r2SCAN+rVV10 run on MnFePt2 in I-4m2, -1% uniaxial strain along [001] finished: density of states within about 0.2 eV of the Fermi level = 0.498 states/eV per atom, mean Fermi velocity = 4.355 10⁵ m/s, spin polarisation near the Fermi level = 42.11 %, largest spin moment on one atom = 3.911 μB
PBE run on Ca2FeNbO6 in P4/mmm finished: density of states within about 0.2 eV of the Fermi level = 0.302 states/eV per atom, spin polarisation near the Fermi level = -45.60 %, largest spin moment on one atom = 2.801 μB
PBE run on PbAu2Sb2 in Cmcm, No. 63 finished: density of states within about 0.2 eV of the Fermi level = 0.524 states/eV per atom
PW91 run on WMoO5 in I4mm, No. 107 finished: density of states within about 0.2 eV of the Fermi level = 0.406 states/eV per atom
PBE run on Co3Fe5 in Cmmm, No. 65, under biaxial strain of -1.5% in the (001) plane finished: density of states within about 0.2 eV of the Fermi level = 0.755 states/eV per atom, spin polarisation near the Fermi level = -43.30 %, largest spin moment on one atom = 2.577 μB, energy relative to the unstrained cell = 6.358 meV/atom, mean in-plane stress, positive in tension = -5.811 GPa
r2SCAN run on PdTiSi2 in Pmc21, No. 26 finished: density of states within about 0.2 eV of the Fermi level = 0.382 states/eV per atom
PBEsol run on Hf5CN4 in R-3m, No. 166 finished: density of states within about 0.2 eV of the Fermi level = 0.291 states/eV per atom
GFN1-xTB (tight binding) run on GeSi4C4Sn in P3m1, No. 156 finished: density of states within about 0.2 eV of the Fermi level = 0.103 states/eV per atom, shear modulus (Hill average) = 81.67 GPa, Young's modulus (Hill average) = 208.2 GPa, elastic constant C11 = 275.5 GPa, elastic constant C12 = 84.52 GPa, elastic constant C13 = 84.03 GPa
LDA run on PbSi3C2Ge2 in P3m1, No. 156 finished: density of states within about 0.2 eV of the Fermi level = 0.175 states/eV per atom
LDA run on molybdenum mononitride in P63/mmc, No. 194, under uniaxial strain of +1.6% in the [0001] direction finished: density of states within about 0.2 eV of the Fermi level = 0.389 states/eV per atom, energy relative to the unstrained cell = 5.989 meV/atom, uniaxial stress, positive in tension = 11.81 GPa
SCAN run on NbTaN2 in Imm2, No. 44 finished: density of states within about 0.2 eV of the Fermi level = 0.049 states/eV per atom
revPBE run on WTl2Cl6 in Fm-3m, No. 225 finished: density of states within about 0.2 eV of the Fermi level = 1.364 states/eV per atom
PBEsol run on AuMn in Pm-3m, No. 221 (remark: not the ground state) finished: density of states within about 0.2 eV of the Fermi level = 0.608 states/eV per atom, mean Fermi velocity = 6.209 10⁵ m/s, spin polarisation near the Fermi level = -48.34 %, largest spin moment on one atom = 3.730 μB; vs experimental value: AuMn (CsCl type, tetragonally distorted at room temperature, P4/mmm): ordered moment = 4.6 μB (for Mn, extrapolated to 0 K)
rev-vdW-DF2 run on molybdenum in Im-3m, No. 229, 1.5 GPa finished: density of states within about 0.2 eV of the Fermi level = 0.637 states/eV per atom, mean Fermi velocity = 8.035 10⁵ m/s
PBE run on Al3MoTi4 in Cm, No. 8, under biaxial strain of -3% in the (100) plane (remark: doubtful: the average over energy may be far from the value at the Fermi level itself, and can even change the other way) finished: density of states within about 0.2 eV of the Fermi level = 0.864 states/eV per atom
rev-vdW-DF2 run on TiSiP2I2 in Pm finished: density of states within about 0.2 eV of the Fermi level = 0.310 states/eV per atom
r2SCAN run on GaCu2 in I4/mmm finished: density of states within about 0.2 eV of the Fermi level = 0.239 states/eV per atom, mean Fermi velocity = 11.24 10⁵ m/s
PBEsol run on Ti2HfCN2 in Immm finished: density of states within about 0.2 eV of the Fermi level = 0.326 states/eV per atom
PBE run on TaScC2 in R-3m, No. 166, under biaxial strain of +1.6% in the (0001) plane finished: density of states within about 0.2 eV of the Fermi level = 0.151 states/eV per atom, mean Fermi velocity = 5.894 10⁵ m/s, energy relative to the unstrained cell = 8.966 meV/atom, mean in-plane stress, positive in tension = 7.918 GPa
r2SCAN run on CuZnS2 in P-4m2, +2% biaxial strain in the (110) plane finished: density of states within about 0.2 eV of the Fermi level = 0.638 states/eV per atom, mean Fermi velocity = 3.260 10⁵ m/s
PBEsol run on TiTaGe2Si2 in F222, +3% shear strain between [010] and [001] finished: density of states within about 0.2 eV of the Fermi level = 0.283 states/eV per atom, energy relative to the unstrained cell = 3.669 meV/atom, shear stress = 2.633 GPa
PBE run on TaHf5C4 in P3m1, No. 156 finished: density of states within about 0.2 eV of the Fermi level = 0.505 states/eV per atom
LDA run on CsRb in P4/mmm, +3% biaxial strain in the (100) plane finished: density of states within about 0.2 eV of the Fermi level = 1.010 states/eV per atom, mean Fermi velocity = 4.621 10⁵ m/s, energy relative to the unstrained cell = 3.047 meV/atom, mean in-plane stress, positive in tension = 0.168 GPa
SCAN run on In4Au in Ccce, No. 68, under biaxial strain of +2% in the (010) plane finished: density of states within about 0.2 eV of the Fermi level = 0.373 states/eV per atom